1. Si(111) covered by 1 ML H (one per top Si atom), etch step (*Si)GeH2Cl → *SiCl + GeH2(g) (GeH2 leaving), A = 1.15 nm² per surface cell: r²SCAN+rVV10 (remark: the saddle covers only part of the step) ΔE_ZPE for the activation barrier -0.07 eV
2. hydroxylated α-quartz SiO₂(0001) (9.7 geminal silanols/nm²), etch step (*O)SiF3 + H2(g) → *OH + SiHF3(g) (H2 breaking the last Si-O back bond; once the site has reacted with 1 HF), 1.44 nm² slab model: r²SCAN+rVV10 ZPE correction to Ea (adsorbed state → TS) 0.09 eV, ZPE correction to the transition-state energy relative to the separated reactants 0.15 eV, ΔZPE_ads (before reaction) 0.06 eV, ZPE contribution to the overall reaction energy (reactants and products both separated) 0.20 eV
3. otherwise H-covered Si(001)-2×1, reaction SnH4(g) → SnH3* + H* (dissociative adsorption; SnH3 goes to the Ge atom and H to the Si atom) at the two atoms of one dimer (bare Si and bare Ge), 2.36 nm² cell: r²SCAN+rVV10 zero-point vibrational energy (ZPVE) correction to the barrier height, measured from the adsorbed state -0.01 eV, zero-point energy correction to the transition-state energy relative to the separated reactants 0.04 eV, ΔE_ZPE of adsorption, prior to reaction 0.05 eV, zero-point correction to ΔE_rxn, from the separated reactants to the product 0.07 eV